Within DFT-LDA, PdRuSi₄ [R3̄m] is found to have a mean density of states in a window of roughly ±0.4 eV centred on EF of 0.372 states/eV per atom.
Sr2ZnAl3 [Cm] was studied in PET-OMat-S (machine-learned potential), where its lowest zone-center optical phonon frequency (negative if imaginary) equals 82.46 1/cm.
Within HSE06 hybrid DFT, the Ru₂Mo (0001) surface [P6₃/mmc] (19.6-Å-thick slab) (remark: doubtful: it includes the strain energy of another functional's geometry) is found to have a surface energy of 2.1 J/m2.
Within r2SCAN+rVV10, Sn₂Ru [I4/mcm] is found to have a mean density of states in a window of roughly ±0.4 eV centred on EF of 0.619 states/eV per atom.